First-principles data

At the GGA-PBEsol level, bcc Mo Σ9 (221)[1-10] symmetric tilt grain boundary, B diffusion (remark: the same calculation in r2SCAN missed its lab check) shows an E_seg relative to the most stable bulk Mo site (negative = bound) of -2.90 eV.